Computed values

PET-OMat-S (machine-learned potential) gives Br2Cl4CsMnTl [I-4m2, no. 119] a formation energy from the elements of -1.32 eV/atom.
optB88-vdW gives AgIn4 [R-3m, no. 166] (remark: doubtful: it includes the strain energy of another functional's geometry) a formation energy from the elements of 0.04 eV/atom.
GGA-PBEsol predicts that Ca4O10Zr3 [I4/mmm, no. 139] has a formation energy from the elements of -3.21 eV/atom.
r²SCAN gives Mn2PbSeTe2 [P3m1, no. 156] (remark: not the ground state) a formation energy from the elements of -0.52 eV/atom.
r²SCAN gives CrMn2Pt [Fm-3m, no. 225] (remark: doubtful) a formation energy from the elements of -0.13 eV/atom.
GGA-PBEsol predicts that TaV3Co4Si4 [Pm] has a formation energy from the elements of -0.69 eV/atom.
GGA-PBEsol predicts that RuV2 [P-3m1, no. 164] has a formation energy from the elements of -0.31 eV/atom.
PET-MAD-S 1.6 (machine-learned potential) gives Hg2Mg2Se5Zn [I-4m2, no. 119] a formation energy from the elements of -0.85 eV/atom.
r²SCAN+D3(BJ) gives Al4As5Ga2P [P3m1, no. 156] (remark: doubtful: it includes the strain energy of another functional's geometry) a formation energy from the elements of -0.56 eV/atom.
GGA-PBEsol predicts that Au3Br6ClI2 [C2/m, no. 12] has a formation energy from the elements of -0.14 eV/atom.
TM predicts that Ir2Pd3RuSi3 [Cm, no. 8] (remark: doubtful: it includes the strain energy of another functional's geometry) has a formation energy from the elements of -0.55 eV/atom.
AM05 predicts that PdZn4 [Immm, no. 71] (remark: doubtful: it includes the strain energy of another functional's geometry) has a formation energy from the elements of -0.25 eV/atom.